Al$_2$BaHfO$_6$ (Imm2) / MACE-MPA-0 (machine-learned potential) (remark: without LO-TO splitting) / highest phonon wavenumber at q = 0 (without LO–TO splitting): 746 cm^-1